Calculated properties

Within r2SCAN+rVV10, the reaction H2S(g) → S(surface) + H2(g) on initially unpassivated tungsten (110) surface with sulfur adsorbed to an areal density of 4.7 atoms/nm² (surface unit cell of 0.85 nm²) (remark: this method missed its lab check) is found to have a cumulative average reaction energy up to this coverage, starting from zero of -3.25 eV.
The band of the Hf-O stretch of O bonded to Hf and three La (mixed with the La-O stretch of O bonded to Hf and three La; one mode per cell) at the reacting site before the step O-HfCl3* + H2O → O-HfCl2(OH)* + HCl (earlier: HfCl4 binds at O-H and loses Cl as HCl) on hydroxylated h-La2O3(0001) slab carrying 10.0 OH groups per nm² (1.2 nm² supercell) was studied in r2SCAN+rVV10 (remark: one of several forms of this termination), where its average bond length for the stretching mode equals 1.952 Å, its Cartesian spring constant between the bonded atoms along the internuclear axis equals 15.9 eV/Å² and its participation of the named motion in the band equals 57 %.
the reaction TiCpCl3* + SiCl3* → TiCpCl2* + SiCl4* on Si-terminated C49-TiSi2(021) (axes a < c < b) was studied in r2SCAN+rVV10//rev-vdW-DF2 (remark: the same calculation in rev-vdW-DF2 missed its lab check; an adsorbed state has a lower form, perhaps behind a barrier; a lower path, on which other bonds change too, may exist), where its activation energy Ea (reference: reactants adsorbed separately) equals 1.94 eV.
Within RPBE//r2SCAN+rVV10, the reaction HCl(g) → Cl(surface) + 1/2 H2(g) on ZrN (100) surface, bare before adsorption, with 7.2 × 10¹⁴ Cl atoms/cm² adsorbed (surface unit cell of 0.84 nm²) (remark: not checked against measurements) is found to have a cumulative average reaction energy up to this coverage, starting from zero of -1.45 eV.
Within r2SCAN meta-GGA, substitutional osmium on the aluminum site in Al2Pt (Fm-3m, #225) is found to have a Bader charge on Os of -0.33 e, a local magnetic moment on Os of 0 μB, a relaxation volume of -0.9 Å³, a shortest Os-Pt interatomic distance of 2.57 Å and a shortest Os-Al interatomic distance of 2.92 Å.
A complex of substitutional yttrium on the calcium site and hydrogen at an interstitial site in CaF2 (Fm-3m, #225) (charge 0, C4v symmetry, local vibrational mode: the 2nd highest of 3, 2-fold degenerate) was studied in r2SCAN meta-GGA, where its ω_harm equals 1014 1/cm, its harmonic vibrational wavenumber (fewer displacements, as in the comparison of functionals) equals 1019 1/cm and its harmonic frequency with the defect's H replaced by D equals 735 1/cm.
Au3Hf (Pmmn, #59) (in the setting with a < b) was studied in r2SCAN with spin–orbit coupling + Boltzmann transport (remark: the same calculation in r2SCAN missed its lab check), where its electrical resistivity due to phonon scattering at 295 K, current along a equals 24.2 μΩ cm, its phonon-limited electrical resistivity along b at 295 K equals 16.9 μΩ cm, its ρph along the c axis at 295 K equals 38.8 μΩ cm and its average electrical resistivity over crystal directions at 295 K, phonon scattering only equals 23.8 μΩ cm.
Within r2SCAN+rVV10, one He atom in amorphous Y2O3 network (remark: not checked against measurements; a learned potential made the glass; in some cells counted from a lower form of the glass) is found to have an insertion energy at the most favorable site (from the gas phase, negative when bound, median across 5 cells) of 0.24 eV and a ZPE-corrected solution energy at the most stable site (relative to the free gas, negative if bound, median of 5 cells) of 0.30 eV.
Within r2SCAN+rVV10, a C atom (bonded to 3 H and N; one of 6 alike) of intact adsorbed Al(NMe2)3 on hydroxylated (-111) surface of monoclinic HfO2 with 2.3 terminal and 2.3 bridging OH groups per nm² (0.76 nm⁻² coverage) is found to have a min. C-H bond distance of 1.09 Å, a largest bond length d(C–H) of 1.10 Å, a bond length d(C-N) of 1.49 Å and a vertical position with respect to the top non-H surface atom prior to adsorption of 1.1 Å.
Within DD-RSH-CAM, Ag on Al's site in Al4Sb3As (P-43m) (an ordered alloy) is found to have a maximum stable charge state of 0.00 e and a minimum stable charge q_min of -2 e.
the reaction CH3CH(CH3)NCCH3* → CH3CH(CH2)NCCH3* + H* on Co/Si-terminated CoSi2(110) was studied in harmonic transition-state theory on rev-vdW-DF2 (remark: this method missed its lab check on barriers), where its 200 °C forward rate constant, log10(k/s⁻¹) equals 4.8, its 300 °C forward rate constant, log10(k/s⁻¹) equals 6.2, its 400 °C forward rate constant, log10(k/s⁻¹) equals 7.2 and its log10 of the reverse rate constant in s⁻¹ at 300 °C, per site at unit coverages equals 8.1.
Within r2SCAN+rVV10, CO adsorbed on GaN(0001), with three Cl for every four top Ga atoms (coverage 0.95 per nm², intact) (remark: not checked against measurements; distant slab atoms move, so it may depend on the cell's size; the slab has an unscreened polarization field) is found to have an adsorption energy, negative when adsorption is favourable of -0.26 eV.
Interstitial Ag in α-AlF3 (R-3c) was studied in r2SCAN with HSE06 band edges (remark: a lower state may be missing; the guest may have taken a host atom's site), where its ZPL for capture of a valence-band hole (initial charge state -1) equals 8.89 eV, its Franck–Condon relaxation energy on hole trapping by the -1 charge state equals 3.00 eV and its full width at half maximum of the emission band at 300 K for hole capture at charge -1 equals 1.01 eV.
Within r2SCAN with HSE06 band edges, Cd on Ti's site in tetragonal BaTiO3 (P4mm) (remark: the perfect host is probably unstable at 0 K; the host's gap is unsure; the carriers probably lie mostly on the host's atoms) is found to have a transition level (2-/0) above Ev of 0.42 eV and a transition level (2-/0) below Ec of 2.88 eV.
An O atom (bonded to 4 In; to 3 In without the defect; 2.67 Å from the defect) at interstitial H (charge -1; as H on metal; nearest metals In at 1.8 Å, In at 2.1 Å, In at 2.8 Å, Ga at 3.1 Å and In at 3.2 Å) in In-Ga-Zn oxide (amorphous, 2:1:1 metal atomic ratio) was studied in LAK on r2SCAN geometries (remark: such values missed their lab check; a learned potential made the glass; usually not the lowest form at this charge), where its ¹⁷O quadrupole coupling constant (C_Q) equals 1.15 MHz.
Within a collision-limit estimate on r2SCAN-D4//PBE0-D3(BJ), the gas-phase reaction Co(OAc)3 → Co(OAc)2 + OAc (remark: not checked against measurements) is found to have an upper limit of log10 k∞ (k∞ in s⁻¹) at 400 °C of 1.3.
Within HSE06 hybrid DFT, substitutional manganese on the titanium site in anatase O2Ti (I41/amd, #141) (charge 0, spin 3/2, about D2d symmetry, nucleus: O with 1 Mn at 1.90 Å and 2 Ti at 1.93 to 1.99 Å, 1.9 Å from the atom with the most spin, mean of 4 alike) is found to have a local p-channel spin population (PAW-sphere projection) of -0.005 electrons.
Within ωB97X-D3(BJ), the gas-phase ligand exchange MoO2(acac)2 + SiH(CH3)3 → MoH(O)2(acac) + Si(CH3)3(OC(CH3)(CHC(CH3)(O))) (acac: acetylacetonate) is found to have a Mo-H bond length in the first product (bond formed by the reaction) of 1.70 Å, a Mo–H Mayer bond order in the first product (new bond) of 0.92, a Hirshfeld charge q(Mo) in the first product of 0.86 e, a newly formed Si–O bond distance in product 2 of 1.68 Å, a Mayer bond index for the Si-O bond formed in the second product of 1.01 and a Hirshfeld (stockholder) charge on the second product's Si atom of 0.45 e.
Within one-shot HSE06 on r2SCAN+rVV10 orbitals and geometries, a free-standing (011) film of 8 cation layers cut from polar orthorhombic (Pca21) ZrO2 (polar axis c, with 5 H2O taken up on each face per 38 Å² cell) (remark: not checked against measurements; the bare film is only metastable; some molecules are loosely bound and turn easily; sensitive to the arrangement of H) is found to have an ionization energy shift with respect to the bare film (referenced to the bulk band edge, average of both faces) of 0.08 eV.
Ni randomly substituted for Ta in Ta (Im-3m, #229) (12.0 defects per 100 lattice sites) was studied in r2SCAN on PBEsol geometries, where its approximate Ta share of the projected DOS at the Fermi level equals 89 % and its approximate Ni share of the projected DOS at the Fermi level equals 11 %.
Within HSE06 hybrid DFT, a complex of substitutional nitrogen on the oxygen site and substitutional tungsten on the indium site in GaInO4Zn (P2/m, #10) (Ga and Zn ordered in rows, charge +1, spin 1/2, on the In site with 6 O at a mean 2.19 Å and the O site with 1 Ga and 3 In at a mean 2.15 Å, about Cs symmetry, nucleus: W with 1 N at 1.80 Å and 5 O at 2.02 to 2.33 Å, part of the defect and with the most spin) (remark: transition-metal guests' couplings missed their lab check; sensitive to the k-mesh; much of the isotropic part may be the PAW potential's error; the PAW potential made test molecules' isotropic parts too large; rough, as it's sensitive to the k-mesh; the orbital term is left out, and may be large; the isotropic part lacks core polarization; in a test radical the isotropic part was over 25% off the all-electron value) is found to have an isotropic hyperfine parameter a for ¹⁸³W of -90.5 MHz.
An ordered alloy with Hf on 1 of 16 Mo sites in Mo (Im-3m) (neutral Mo15Hf cell of symmetry Pm-3m, in tension along [100], other stresses relaxed) was studied in RPBE, where its σ_true at 1% tensile strain equals 3.31 GPa, its σ_true at 2.5% tensile strain equals 7.90 GPa, its σ_true at 5% tensile strain equals 14.7 GPa, its σ_true at 7.5% tensile strain equals 20.2 GPa, its σ_true at 10% tensile strain equals 24.1 GPa and its σ_true at 11.2% tensile strain equals 25.0 GPa.
The reaction Al-O + HBr → Al-Br + H-O of one molecule with one Al-O bond in amorphous Al3O3N network (at one 1.79 Å bond picked as typical, with the attacked Al bonded to 2 O and 2 N, and the leaving O to 3 Al at angles of 119° and 139° to the bond, before the molecule comes) was studied in r2SCAN+rVV10 (remark: a learned potential made the glass), where its Bader charge on the attacked Al atom equals 2.44 e and its Bader charge of the leaving oxygen equals -1.68 e.
The reaction In* + 3 F* + PEt3(g) → In vacancy + InF3(PEt3)(g) at a top In atom (originally bonded to 3 O and 3 F) on fluorinated (111) facet of bixbyite In2O3 carrying 3.4 F per square nanometre (surface unit cell of 1.78 nm²) was studied in RPBE//r2SCAN+rVV10 (remark: not checked against measurements), where its overall reaction energy per removed atom equals 2.49 eV.